rev-vdW-DF2 run on clean Pt(111), ordered monolayer of the amine C8H19N (R-NH2 → RNH2*, R = octyl), 3.75 molecules per nm², 1 per cell (remark: this kind of calculation missed its lab check) finished: ML thickness (top atom of uncoated substrate to top atom of film, leaving out H) = 8.7 Å
r²SCAN + Landauer transport run on Ta substituting for Al at the Σ3 (111)[1-10] symmetric tilt grain boundary in CsCl-type RuAl, 6.49 solute atoms per nm² (remark: this method missed its lab check on pure metals' clean boundaries; the solute hardly binds there; the solute's site lies off the boundary plane; may not be converged) finished: increase in resistance-area product over the clean boundary = 0.55 fΩ m², specific resistance = 2.05 fΩ m², ⟨R⟩, average electron reflection probability = 74.0 %, Landauer conductance per unit area = 0.3609 ×10¹⁵ S/m²
optB86b-vdW on r²SCAN geometries run on NiSi [Pnma, No. 62], Cd_Ni defect, rich limits set by the pure elements or spontaneous vacancies, ignoring other compounds (remark: not checked against measurements) finished: dissolution energy of Cd from bulk Cd (Ni-rich) = 3.44 eV, dissolution energy of Cd from bulk Cd (Si-rich) = 2.46 eV
DFT-PBEsol run on Ta [Im-3m, No. 229], randomly distributed substitutional Zr on Ta sites, 12.0 per 100 lattice sites finished: N(E_F) = 1.4 states/(eV atom)
DD-r²SCAN run on cubic Sc2O3, N_O–N_O complex, in its lowest form at each charge (remark: the supercell may bias an open shell's anisotropy; not checked against measurements) finished: lowest principal elastic dipole moment at charge +3 and E_F = E_v (positive sign: defect expands the lattice) = 8.1 eV, intermediate principal component of the defect elastic dipole in charge state +3, Fermi energy at the valence-band maximum, positive for a defect that expands the host = 15.2 eV, largest elastic dipole eigenvalue at charge +3, Fermi energy at the valence-band maximum (positive if the lattice expands) = 18.2 eV
RPBE run on CoAl [Pm-3m], under a constant hydrostatic pressure of 4 GPa, in tension along [111], other stresses relaxed, stress and strain counted from the hydrostatic state (remark: not checked against measurements) finished: theoretical tensile strength, taken at the first true-stress peak = 28.6 GPa, critical engineering strain ε_c at peak tensile stress = 25 %
DFT-r2SCAN run on V2N [P-31m], Ga migration by the interstitial mechanism (remark: not checked against measurements) finished: in-plane migration barrier, (001) plane = 1.90 eV, migration barrier in all three dimensions = 2.77 eV, solution energy at the highest saddle point, relative to bulk Ga = 6.88 eV
RPBE-D3//r²SCAN+rVV10 run on aniline adsorbed on fluorinated anatase TiO2(001), with 4.7 terminal F per nm², coverage 0.78 per nm², intact (remark: not checked against measurements; the real surface's reconstruction is left out) finished: adsorption energy, negative when adsorption is favourable = -1.13 eV
CCSD(T)//ωB97X-D3(BJ) run on vapor-phase conversion of RhCl3 into Rh(C2H5)Cl3I via CH3CH2I oxidative addition (remark: the same calculation in ωB97M-V missed its lab check on activation energies; a ground state's spin is unsure; backside and radical paths weren't searched; its basis overbinds saddles with such heavy atoms, so the barrier is probably too low) finished: 298 K activation enthalpy for the triplet channel measured from the separated-reactant asymptote = 18.8 kJ/mol
rev-vdW-DF2 on r²SCAN+rVV10 geometries run on GeSe2 (amorphous), one HF molecule, at one cell's lowest site, centred 3.03 Å from the nearest atom of the undisturbed glass, closest contact H to Se 2.18 Å (remark: not checked against measurements; a learned potential made the glass) finished: gas insertion energy E_ins (w.r.t. the free gas, negative for binding) = -0.48 eV
RPBE ΔSCF on r²SCAN+rVV10 geometries run on bare TiN(100), Si atom (in SiH2; bonded to 2 H, and to N of the surface) of the adsorbed product of the step SiH3* → SiH2* + H* (earlier: SiH3(NiPr2) dissociates at its bond to NiPr2), coverage 0.86 per nm² (remark: its lab check passed, but had no case like this; the product may have lower forms) finished: Si 2p3/2 binding energy (referenced to the Fermi level, calibrated to one measured line) = 100.46 eV
LAK on r²SCAN geometries run on amorphous GaZnO_x (Ga/Zn = 5/1), O atom (bonded to 3 Ga; 2.61 Å from the defect) at interstitial H (charge -1; as H on metal; nearest metals Ga at 1.5 Å, Zn at 2.1 Å, Ga at 2.5 Å, Ga at 2.8 Å and Ga at 2.9 Å) (remark: such values missed their lab check; a learned potential made the glass; usually not the lowest form at this charge) finished: electric quadrupole coupling constant C_Q of the O-17 nucleus = 4.80 MHz
r²SCAN+rVV10 run on phenol adsorbed on Si(111), with one H on each top Si atom, coverage 0.87 per nm², intact finished: Q_Bader(adsorbate), net = 0.00 e, vacuum level shift upon adsorption = 0.03 eV
DD-PBE0 on HSE06 geometries run on alpha-Al2O3, Os_Al defect, charge +2, spin 3/2, about C3 symmetry, nucleus: Al with 6 O at 1.84 to 1.98 Å, 3.52 Å from the atom with the most spin, mean of 3 alike (remark: the isotropic part lacks core polarization) finished: ²⁷Al isotropic hyperfine coupling constant = 1.42 MHz, axial part b of the aluminum-27 hyperfine interaction (A∥ = A_iso + 2b) = 0.60 MHz
DFT-r2SCAN run on a-InGaZnO (In:Ga:Zn = 3:2:1), O atom (neighbours Ga at 1.85 Å (which has 4 O), Zn at 1.86 Å (4 O), In at 2.06 Å (5 O); 2.32 Å from the defect) at an O vacancy (charge +2; the missing O was bonded to 1 In, 2 Ga and 1 Zn; nearest metals In at 2.3 Å, Zn at 2.4 Å, Ga at 2.6 Å, Ga at 2.7 Å and Ga at 3.1 Å) (remark: such values missed their lab check; a learned potential made the glass) finished: electric quadrupole coupling constant C_Q of the O-17 nucleus = 4.96 MHz, electric-field-gradient (EFG) asymmetry η = 0.34
RPBE//r²SCAN+rVV10 run on clean Ni(111), etch step NF3(g) → 2 F (each on 3 Ni) + NF (on 3 Ni) (NF3 breaking its N-F bond), 0.83 nm² cell (remark: not checked against measurements) finished: E_ads of the reactant prior to reaction (more negative = stronger binding) = 0.42 eV, reaction energy from the separated reactants to the product = -3.83 eV
ωB97M-V//ωB97X-D3(BJ) run on gas-phase dissociation Hf(NMe2)3(OSiH3)⁻ → Hf(NMe2)2(OSiH3) + NMe2⁻ (remark: not checked against measurements; the ion is at best metastable) finished: ΔE_diss(0 K) = 3.10 eV
r²SCAN ΔSCF on r²SCAN+rVV10 geometries run on bare GaAs(110) surface, surface Ga atom (bonded to 2 As, and to 2 F of the adsorbate; 0.5 Å below the adsorbate-free surface's top heavy atom) beside reacted ClF3 (split into Cl (on As), F (on As) and 2 × F (on Ga)), coverage 0.74 per nm² (remark: its lab check passed, but had no case like this; other products may be lower) finished: Ga 2p3/2 chemical shift referenced to the substrate's own Ga 2p3/2 line = 0.43 eV, Ga 2p3/2 BE shift from the substrate line (initial-state part only) = -0.44 eV, core-hole screening contribution to the Ga 2p3/2 BE shift relative to the substrate signal = 0.87 eV
ωB97X-D3(BJ) run on gaseous V(OH)(OEt)3⁺, singlet, cation of: triethoxo(hydroxo)vanadium finished: stockholder (Hirshfeld) charge on V = 0.71 e, Hirshfeld charge of the hydroxo ligand = -0.03 e, Hirshfeld charge on one –OCH2CH3 ligand = 0.11 e
DFT-r2SCAN run on wurtzite AlN [P63mc], B on Al's site next to Be on Al's site, charge -1 finished: atoms-in-molecules (AIM) charge of one nitrogen atom 3.2 Å from the defect's center = -2.39 e, atoms-in-molecules (AIM) charge of one aluminum atom 3.3 Å from the defect's center = 2.39 e, Al Bader charge averaged over 2 atoms located 3.4 Å from the center of the defect = 2.40 e, N Bader charge averaged over 2 atoms located 3.5 Å from the center of the defect = -2.40 e, atoms-in-molecules (AIM) charge of one aluminum atom 4.0 Å from the defect's center = 2.39 e
r²SCAN ΔSCF run on a-InGaZnO (In:Ga:Zn = 1:4:1), Ga atom (neighbours O at 1.89, 1.93, 2.02 and 2.06 Å; H at 1.60 Å; nearest metal In at 3.05 Å; 1.6 Å from the defect) at an O vacancy holding one H (charge +1; as H on metal; the missing O was bonded to 2 Ga; nearest metals Ga at 1.8 Å, Ga at 2.4 Å, Zn at 2.7 Å, Ga at 2.9 Å and Zn at 3.0 Å) (remark: not checked against measurements; a learned potential made the glass; without the cell's charged background, about 0.2 eV higher per unit of positive charge) finished: Ga 2p binding energy relative to the average for gallium in the defect-free film = -0.01 eV
r²SCAN+rVV10//rev-vdW-DF2 run on hydrogen loss from adsorbed H2O (H2O* → OH* + H*) on the Ir(111) slab carrying 1.9 preadsorbed C5H4Me groups per nm², 1.61 nm² cell (remark: not checked against measurements) finished: ΔE_rxn (species adsorbed separately) = -0.02 eV
r²SCAN+rVV10 run on amorphous InGaZnO4 slab bearing 6.9 OH per square nanometer of surface, band of the Ga-O stretch of OH bonded to Ga (the higher in wavenumber of 2 such; one mode per cell) at the reacting site before the step O-HfCl3* + H2O → O-HfCl2(OH)* + HCl (earlier: HfCl4 binds at O-H and loses Cl as HCl), 1.2 nm² cell (remark: such values missed their lab check in r2SCAN+rVV10; one small patch, and a learned potential made the glass; other bonds also changed, which the equation doesn't show) finished: harmonic vibrational frequency = 677 cm-1, harmonic wavenumber after deuteration (H → D) = 665 cm-1
DLPNO-CCSD(T)/CBS//B3LYP-D4 plus ωB97M-V/SMD solvation run on reaction of H3PO4 with Al(OH)2(OAlCl2(H2O))(H2O) in water to give P(O)(OH)2(OAlCl2(H2O)) and Al(OH)3(H2O), undissociated molecules at 1 mol/L in pure water, no explicit solvent (remark: checked against only a few measurements) finished: Gibbs free energy change for the reaction at 25 °C = 5.8 kJ/mol